Calculated properties

r2SCAN predicts that the (C_Si + V_Si) complex in 4H-silicon carbide [No. 186] (4H polytype, charge -1, Cs symmetry, local vibrational mode: the 3rd highest of 3, mostly of atoms other than the defect's C, in a phonon gap) (remark: the ground state's spin is unsure) has a fractional contribution to the mode kinetic energy from one C neighbor 1.71 Å from the defect's C of 0.54, a fraction of the mode's kinetic energy on a nearby Si atom of 0.07, a fractional contribution to the mode kinetic energy from one C neighbor 1.68 Å from the defect's C of 0.04, a fractional contribution of the defect's carbon atom to the kinetic energy of the mode of 0.03 and a fraction of the mode's kinetic energy on a nearby C atom of 0.02.